compound & symmetry & system & functional & remark & result \\
\hline
a-HfO2 with OH coverage of 6.7 nm⁻² & - & C atom (bonded to 3 H and C) of intact adsorbed SiMe3(OEt), coverage 0.84 per nm² & r2SCAN on r2SCAN+rVV10 geometries & one small patch, and a learned potential made the glass & Bader effective charge of carbon in the ground state -0.04 e; atoms-in-molecules (AIM) charge on C with the core vacancy present and its charge counted -1.10 e; increase in the adsorbate's Bader electron population with the core hole (an overestimate of the charge transfer) 0.10 \\
gaseous SiMe2I2 & - & name: diiododimethylsilane & ωB97M-V//ωB97X-D3(BJ) & - & weight of I-centered 5p orbitals in the relaxed anion's excess-electron orbital 37 %; weight of Si-centered 3p orbitals in the relaxed anion's excess-electron orbital 32 %; weight of Si-centered 3s orbitals in the relaxed anion's excess-electron orbital 20 %; root-mean-square orbital radius r_rms of the excess electron (relaxed anion) 2.5 angstrom \\
low quartz (silicon dioxide) & - & interstitial As (As_i) diffusion, path: the lowest for long-range travel along one line, charge -1 & HSE06 & a rival form or path lies close; depends on the cell's size; not checked against measurements & lowest eigenvalue of the saddle-point elastic dipole tensor relative to the orientation-averaged ground state (positive for lattice expansion) -7.5 eV; ΔP_2 (ΔP_1 ≤ ΔP_2 ≤ ΔP_3), principal values of the saddle-point elastic dipole minus the orientation-averaged ground-state dipole, positive = expansive -2.6 eV; ΔP_max, largest principal elastic dipole of the transition state after subtracting the orientation-averaged ground-state dipole (positive for dilatation of the crystal) 10.4 eV \\
amorphous phase of In-Ga-Zn-O with 4:2:3 cation stoichiometry & - & O atom (bonded to 2 In and 1 Ga; 3.67 Å from the defect) at interstitial H (charge +1; as a hydroxyl; nearest metals Zn at 2.4 Å, Zn at 2.5 Å, Ga at 2.6 Å, In at 2.7 Å and In at 2.8 Å) & r2SCAN & not checked against measurements; a learned potential made the glass; without the cell's charged background, about 0.2 eV higher per unit of positive charge; with the core hole its sign may differ & O 1s binding energy shift in the initial-state approximation, relative to the O mean in the pristine film -0.30 eV; O 1s BE shift (initial state only, same atom, defective minus pristine) 0.00 eV \\
monoclinic (P21/c) Hf0.5Zr0.5O2 with Ge on 18.8% of the cation sites & - & stress-free, one quasi-random Hf13Zr13Ge6O64 cell & PBEsol & not checked against measurements; the monoclinic phase is strongly distorted & smallest pseudocubic lattice constant 5.064 angstrom; intermediate pseudocubic lattice constant 5.070 angstrom; max(a_pc, b_pc, c_pc) 5.343 angstrom \\
melt-quenched amorphous InGaZnO4 (quench rate 270 K/ps) & - & In atom (neighbours O at 2.04, 2.13 and 2.26 Å; nearest metal Ga at 3.26 Å; 3.55 Å from the defect) with the most spin in its sphere at an O vacancy holding one H (charge 0; as H on metal; the missing O was bonded to 2 In, 1 Ga and 1 Zn; nearest metals Ga at 1.8 Å, Zn at 1.8 Å, In at 2.3 Å, In at 3.5 Å and In at 3.6 Å) & r2SCAN & not checked against measurements; a learned potential made the glass; this method's Ga and In couplings were 30 to 70% too small in two measured radicals; the isotropic part lacks core polarization; this form is never the stable one in HSE06 & isotropic hyperfine interaction with the indium-115 nucleus 4641 MHz; ¹¹⁵In hyperfine coupling tensor principal component (smallest in magnitude) 4548 MHz; ¹¹⁵In HFCC (intermediate-magnitude principal component) 4551 MHz; principal value of A(¹¹⁵In) with the largest magnitude 4823 MHz \\
TiN (titanium mononitride) & #225 & interstitial Al (Al_i) diffusion & HSE06 on r2SCAN geometries & not checked against measurements; a hybrid on so coarse a k-mesh is unreliable in a metal & activation energy for migration in three dimensions 1.75 eV \\
gas-phase dissociative electron attachment e⁻ + NMe2Pr → nPr + NMe2⁻ & - & parent molecule: N,N-dimethylpropylamine & B2GP-PLYP-D3(BJ)//ωB97X-D3(BJ) & not checked against measurements & thermodynamic threshold (T = 0 K) 2.74 eV \\
gas-phase dissociative ionization e⁻ + ZrCpH2 → ZrH2⁺ + Cp + 2 e⁻ & - & - & PBE0-D3(BJ)//ωB97X-D3(BJ) & not checked against measurements & thermodynamic threshold (T = 0 K) 11.62 eV \\
reactant-complex minimum on the gas-phase potential energy surface for Al(CH3)3 + SiH(OSiH3)3 → Al(Si(OSiH3)3)(CH3)2 + CH4 & - & singlet; second reactant: a molecular model of a hydride; surface modeled: silica & ωB97M-V//ωB97X-D3(BJ) & not checked against measurements & relative enthalpy at 298 K (vs. separated reactants) -60.1 kJ mol⁻¹ \\
B(NH2)2 + H channel of gas-phase BH(NH2)2 dissociation & - & - & CCSD(T)//ωB97X-D3(BJ) & not checked against measurements & bond cleavage energy at 0 K 4.57 eV \\
gaseous TeF2 & - & name: tellurium difluoride & CCSD(T)//ωB97X-D3(BJ) & - & adiabatic electron affinity EA_ad 2.17 eV \\
NiAs-type RhBi & - & r2SCAN structure & r2SCAN+SOC + Boltzmann transport with a constant mean free path & the same calculation in r2SCAN missed its lab check; the lattice has imaginary phonons at 295 K in one or more functionals; the mean Hall coefficient's sign depends on the scattering that is assumed & low-field ordinary Hall constant at 295 K for a field applied along the a direction (positive if hole-like) 0.104 ×10⁻¹⁰ m³/C; ordinary Hall resistivity per unit field ρ_H/B at 295 K for weak B along c (negative for electron-like conduction) -0.259 ×10⁻¹⁰ m³/C; direction-averaged ordinary low-field Hall coefficient R_H at 295 K (negative for electrons) -0.017 ×10⁻¹⁰ m³/C \\
isolated neutral Kr–Kr atom pair & - & lowest electronic state found, relative to the separate atoms & scalar-relativistic CCSD(T) & the same calculation in r2SCAN missed its lab check on noble gases' repulsion below 80 eV & E_int at R = 2 Å 8.766 eV; E_int at R = 2.2 Å 4.782 eV; E_int at R = 2.4 Å 2.547 eV; E_int at R = 2.6 Å 1.322 eV; E_int at R = 2.8 Å 0.665 eV; E_int at R = 3 Å 0.321 eV \\
aqueous cleavage of the Si-O bond of Si(OSiH3)2(CH3)-OSiH3 (a cluster model of a low-k organosilicate) by acetic acid & - & 3 further explicit waters, etchant at 1 mol/L, an alternative to the lowest path found, associative path & LC-ωPBE-D3(BJ)/SMD//B3LYP-D4 & this method missed its lab check & Gibbs free energy barrier at 25 °C (largest rise from the reactants or any preceding minimum) 102.6 kJ mol⁻¹ \\
fourth transition state in the aqueous cleavage of the Ge-O bond of GeF3-OSiH3 (a cluster model of SiGe's oxide) by water & - & 3 further explicit waters, in pure water, associative path; at this point: Ge-O breaks & B3LYP-D4/C-PCM & - & length of the Ge–O bond to the leaving group 2.796 angstrom; magnitude of the imaginary vibrational frequency 58 1/cm \\